{"compound": "Au5CuNi2", "space_group": "P2/m", "method": "PBEsol", "remark": "doubtful: it includes the strain energy of another functional's geometry", "energy of mixing ΔE_mix (reference states: NiCu3 and NiAu3, both in space group R-3m) [meV atom⁻¹]": 12.67}